Calculated properties

## tetragonal Ag<sub>2</sub>BaSe<sub>2</sub> (I4/mmm), +2% (001) biaxial strain, out-of-plane dimension fixed
HSE06@PBE results
calculated E<sub>g</sub>: 1.2 eV

## monoclinic VTiO<sub>4</sub> (Cm), +2.4% (010) biaxial strain, out-of-plane dimension fixed
PBEsol+U results
calculated E<sub>g</sub>: 1.2 eV

## 1T-SnSe2 (P-3m1), +2% biaxial strain in the (0001) plane, other dimensions held
HSE06+D3(BJ) results
calculated E<sub>g</sub>: 0.9 eV
lab value: unstrained SnSe2 (P-3m1): band gap = 1.02 eV

## rhombohedral In<sub>2</sub>AlScO<sub>6</sub> (R3), +1.2% biaxial strain parallel to (10-10)
B3LYP results
calculated E<sub>g</sub>: 4.5 eV